| Compound | Case | Method | Remark | Stable charge state at the a-InGaZnO4 VBM [e] | Stable charge state at the CBM of amorphous InGaZnO4 [e] |
|---|---|---|---|---|---|
| missing O atom near the interface of amorphous Al2O3 with amorphous InGaZnO4 | 1.2 Å into the amorphous Al2O3 from interface 1 | TASK | one site in one model; shallow levels aren't counted; includes a wider rearrangement of the stack; a lower structure may be missing | 2 | 0.00 |
| near-interfacial V_O with a neighboring 2 O → 2 N substitution in the a-SiO2/a-InGaZnO4 stack (model 2) | 0.4 Å into the amorphous SiO2 from interface 1 | TASK | one site in one model; shallow levels aren't counted; a nearby site is lower; a lower state of another sort isn't counted; includes a wider rearrangement of the stack | 1 | 0.00 |